Simulation summary

PET-OMat-S (machine-learned potential) gives orthorhombic Cd$_6$Sn$_2$S$_4$Te$_3$Se [Fmm2, no. 42] a largest normal-mode wavenumber at the simulation cell's Brillouin-zone center of 197.6 1/cm.
HSE06 gives a W atom occupying a Ta lattice site (W$_\text{Ta}$) in monoclinic Ta$_2$Nb$_4$Si$_5$ [C2/c, no. 15] (1 out of 8) (remark: doubtful: it includes the strain energy of another functional's geometry) a ΔE$_{sub}$ of 0.73 eV.
DD-RSH-CAM predicts that S substituting for N (site 3 of 3) in Mg2LaNbN4 [Pmn21] (1 in 16) has a theoretical widest band gap in the vicinity of the Fermi level of 1.877 eV, a theoretical occupied-unoccupied gap of 1.351 eV, a total magnetic moment per cell of 1 μB and a largest on-site spin moment of 0.259 μB.
MS-B86bl predicts that a 2D slab of TiSn$_4$S$_5$Se$_5$ has an EA of 5.46 eV.
PBEsol predicts that a neutral Cu-site vacancy (V$_\text{Cu}$) (site 1 of 2) in tetragonal PtNiCu$_2$ [I$\bar{4}$m2, no. 119] (pure-element reservoirs, 32-atom supercell) has a defect formation energy of 1.53 eV.
rVV10 gives orthorhombic ZrSSe [Cmc2$_1$, no. 36] a B$_0$ of 36 GPa.
MACE-MPA-0 (machine-learned potential) gives cubic ZrFeRhGa [F$\bar{4}$3m, no. 216] (remark: without LO-TO splitting) a highest Γ-point phonon frequency of 199 1/cm.
r2SCAN predicts that the (010) surface of SrInClBr2 [P21/m] (7.1 Å film) has a specific surface energy of 0.22 J m-2.